First-principles data

## F–Si(100)(2×1) with one Si–F bond per dimer atom, Si atom (in SiH4, which has no bond to the surface; bonded to 4 H) of reacted Si2H6 (split into H4Si (with no bond to the surface) and FH2Si (with F from the slab, on Si)), coverage = 0.85/nm2
HSE06 ΔSCF on r2SCAN+rVV10 geometries results
remark: not checked against measurements; other products may be lower
Si 2p3/2 BE shift (reference: Si attached to Si and 3 H in Si₂H₆ vapor): -0.03 eV

## clean Cu₂O(111) surface, Si atom (in ClH2Si; bonded to 2 H and Cl, and to O of the surface) of reacted SiH2Cl2 (split into ClH2Si (on Cu and O) and Cl (on Cu)), coverage = 0.81/nm2
HSE06 ΔSCF on r2SCAN+rVV10 geometries results
remark: not checked against measurements; another termination may be more stable; the surface is metastable, as it has a lower form; includes a rearrangement of the slab; other products may be lower; less sure, as electrons probably drifted into a level that the hole pulls down
binding-energy shift ΔEB of the Si 2p3/2 level from that of Si bound to 2 H and 2 Cl in gaseous SiH₂Cl₂: -1.34 eV

## Ru(0001) surface with a 1/4 ML p(2×2) oxygen adlayer in hcp hollow sites, Si atom (in Cl3Si; bonded to 3 Cl, and to 2 Ru of the surface) of the adsorbed product of the step Si2Cl6 → SiCl3* + SiCl3* (SiCl3 = trichlorosilyl), coverage = 0.99/nm2
RPBE ΔSCF on r2SCAN+rVV10 geometries results
remark: not checked against measurements; the product may have lower forms
Si 2p3/2 binding energy shift with respect to Si bound to 3 Cl and another Si in gaseous Si₂Cl₆ (adsorbate-free surface's work function added): -2.36 eV

## α-cristobalite SiO₂(101) slab with single (Q3) silanols at a coverage of 4.9 nm⁻², Si atom (in ClH3NSi; bonded to H, N and Cl, and to O of the surface) of the adsorbed product of the step O-SiHCl2* + NH3 → O-SiHCl(NH2)* + HCl (earlier: SiHCl3 binds at O-H and loses Cl as HCl), coverage = 0.61/nm2
HSE06 ΔSCF on r2SCAN+rVV10 geometries results
remark: not checked against measurements; the product may have lower forms
EB(Si 2p3/2) − EB(Si 2p3/2 of gaseous SiHCl₃, site bonded to H and 3 Cl): -1.10 eV

## bare monoclinic HfO2(001), Si atom (bonded to 4 C) of intact adsorbed SiMe4, coverage 0.95 per nm²
PBEsol ΔSCF on r2SCAN+rVV10 geometries results
remark: not checked against measurements; the surface is metastable, as it has a lower form
core-level Si 2p3/2 binding-energy shift (relative to Si bonded to 4 C in gaseous SiMe4): -0.02 eV

## bare m-ZrO₂(1̄11) surface, Si atom (in Cl2Si; bonded to 2 Cl, and to 2 O of the surface) of the adsorbed product of the step SiCl3* → SiCl2* + Cl* (earlier: Si2Cl6 dissociates at its bond to SiCl3; SiCl3 = trichlorosilyl), coverage = 0.75/nm2
HSE06 ΔSCF on r2SCAN+rVV10 geometries results
remark: not checked against measurements; the product may have lower forms
Si 2p3/2 BE shift (reference: Si attached to Si and 3 Cl in Si₂Cl₆ vapor): -1.98 eV

## clean (111) surface of aluminum, Si atom (bonded to 4 O) of intact adsorbed Si(OEt)4, coverage = 0.91/nm2
r2SCAN ΔSCF on r2SCAN+rVV10 geometries results
remark: not checked against measurements; the hole is probably overscreened in this small cell
core-level Si 2p3/2 binding-energy shift (relative to Si bonded to 4 O in gaseous Si(OEt)4, after adding the adsorbate-free surface's work function): 0.36 eV
final-state (screening) part of the Si 2p3/2 shift (relative to Si bonded to 4 O in gaseous Si(OEt)4, after adding the adsorbate-free surface's work function): -1.67 eV

## dimerized Ge(100) (2×1) fully covered by SH/H pairs, one per dimer, with the SH groups in line along one side of the row, Si atom (in SiH3; bonded to 3 H, and to S of the surface) of the adsorbed product of the step S-H* + SiH3(NiPr2) → S-SiH3* + HNiPr2, coverage = 0.78/nm2
HSE06 ΔSCF on r2SCAN+rVV10 geometries results
remark: not checked against measurements; the product may have lower forms
Si 2p3/2 CLS (reference: Si bonded to 3 H and N in SiH₃(NiPr₂) gas): -0.68 eV

## clean AlN(101̄0) surface, Si atom (in H7NSi3; bonded to 3 H and N) of reacted trisilylamine (split into H7NSi3 (on N) and 2 × H (on Al)), coverage = 1.08/nm2
r2SCAN ΔSCF on r2SCAN+rVV10 geometries results
remark: not checked against measurements; other products may be lower
Si 2p3/2 CLS (reference: Si bonded to 3 H and N in SiH₃(NSi₂H₆) gas): -0.86 eV
initial-state term of the Si 2p3/2 core-level shift versus Si with 3 H and N neighbours in SiH₃(NSi₂H₆) vapour: 0.15 eV
Si 2p3/2 core-level shift, final-state (screening) term, referenced to Si bound to 3 H and N in gaseous SiH₃(NSi₂H₆): -1.01 eV

## bare (010) β-Ga₂O₃, Si atom (in C3H9Si; bonded to 3 C, and to O of the surface) of reacted SiMe3Cl (split into C3H9Si (on O) and Cl (on Ga)), coverage = 0.73/nm2
PBEsol ΔSCF on r2SCAN+rVV10 geometries results
remark: not checked against measurements; the surface is metastable, as it has a lower form; other products may be lower
core-level shift (CLS) of Si 2p3/2 relative to the Si atom with 3 C and one Cl as nearest neighbors in the free Me3SiCl molecule: -0.14 eV

## amorphous Ta₂O₅ surface at a coverage of 4.7 OH per nm², Si atom (in C3H9Si; bonded to 3 C, and to O of the surface) of reacted SiMe3Cl (split into C3H9Si (on O) and Cl (with no bond to the surface)), coverage = 0.79/nm2
r2SCAN ΔSCF on r2SCAN+rVV10 geometries results
remark: not checked against measurements; one small patch, and a learned potential made the glass; the surface is metastable, as it has a lower form; other products may be lower
core-level shift (CLS) of Si 2p3/2 relative to the Si atom with 3 C and one Cl as nearest neighbors in the free Me3SiCl molecule: -1.93 eV
initial-state contribution to the Si 2p3/2 core-level binding-energy shift relative to Si bonded to 3 C and Cl in gaseous SiMe3Cl: -0.90 eV
relaxation contribution to the Si 2p3/2 BE shift relative to Si bonded to 3 C and Cl in the free SiMe3Cl molecule: -1.03 eV

## amorphous InGaZnO4 with 6.9 OH per nm², Si atom (bonded to 2 H and 2 N, and to O of the surface) of intact adsorbed SiH2(NHtBu)2, coverage 0.43 per nm²
PBEsol ΔSCF on r2SCAN+rVV10 geometries results
remark: not checked against measurements; one small patch, and a learned potential made the glass; the surface is metastable, as it has a lower form; a bond of the surface opens
core-level Si 2p3/2 binding-energy shift (relative to Si bonded to 2 H and 2 N in gaseous SiH2(NHtBu)2): -0.83 eV

## H-terminated Si₀.₅Ge₀.₅(100)-(2×1) (one H per dimer atom), Si atom (in Cl5Si2; bonded to 3 Cl and Si) of the adsorbed product of the step Si-H* + Si2Cl6 → Si-Si(SiCl3)Cl2* + HCl (SiCl3 = trichlorosilyl), coverage = 0.82/nm2
HSE06 ΔSCF on r2SCAN+rVV10 geometries results
remark: not checked against measurements; one random arrangement of the alloy; the product may have lower forms
Si 2p3/2 BE shift (reference: Si attached to Si and 3 Cl in Si₂Cl₆ vapor): -1.77 eV

## hydroxylated α-Al2O3(0001), with 15.3 bridging OH per nm², Si atom (in C2H7NSi; bonded to H and N, and to 2 O of the surface) of the adsorbed product of the step O-H* + O-SiH(NMe2)2* → (O)2SiH(NMe2)* + HNMe2 (earlier: SiH(NMe2)3 binds at O-H and loses NMe2 as HNMe2), coverage 0.73 per nm²
HSE06 ΔSCF on r2SCAN+rVV10 geometries results
remark: not checked against measurements; the product may have lower forms
Si 2p3/2 binding energy shift referenced to Si bonded to H and 3 N in gaseous SiH(NMe2)3: -0.56 eV

## TiO₂(101) (anatase, clean surface), Si atom (bonded to 2 N and 2 C) of intact adsorbed SiMe2(NMe2)2, coverage = 0.86/nm2
r2SCAN ΔSCF on r2SCAN+rVV10 geometries results
remark: not checked against measurements
Si 2p3/2 core-level shift relative to Si bonded to 2 N and 2 C in gas-phase SiMe2(NMe2)2: 1.03 eV
initial-state part of the Si 2p3/2 shift (relative to Si bonded to 2 N and 2 C in gaseous SiMe2(NMe2)2): 2.24 eV
final-state (screening) part of the Si 2p3/2 shift (relative to Si bonded to 2 N and 2 C in gaseous SiMe2(NMe2)2): -1.21 eV

## clean GaN(101̄0) surface, Si atom (in H7NSi3; bonded to 2 H and N, and to N of the surface; one of 2 alike) of reacted trisilylamine (split into H7NSi3 (on N) and 2 × H (on Ga)), coverage = 1.01/nm2
HSE06 ΔSCF on r2SCAN+rVV10 geometries results
remark: not checked against measurements; other products may be lower
Si 2p3/2 CLS (reference: Si bonded to 3 H and N in SiH₃(NSi₂H₆) gas): -0.59 eV